Calculated properties

compound  symmetry  method  W 5d electron count per atom (filled states)  occupied W 5d band centre relative to the VBM [eV]  P 3p electron count per atom (filled states)  occupied P 3p band centre relative to the VBM [eV]  O 2p electron count per atom (filled states)  occupied O 2p band centre relative to the VBM [eV]
WO(PO4)  Pna21  r2SCAN+U  3.2  -5.45  1.0  -7.19  5.0  -4.88